When an In atom (neighbours O at 2.04, 2.09, 2.12 and 2.23 Å; nearest metal Ga at 2.95 Å; 2.37 Å from the defect) at an O vacancy (charge +1; the missing O was bonded to 1 In, 1 Ga and 1 Zn; nearest metals Ga at 1.7 Å, Zn at 2.1 Å, In at 2.4 Å, Zn at 3.0 Å and Ga at 3.5 Å) in amorphous InGaZnO4 is calculated with r²SCAN (remark: a learned potential made the glass; this form is never the stable one in HSE06), the local s spin magnetization inside the PAW sphere is 0.006 electrons, the p contribution to the atom's net spin in its projector augmented-wave (PAW) sphere is 0.007 electrons and the l = 2 spin population in the atom's PAW augmentation sphere is 0.007 electrons.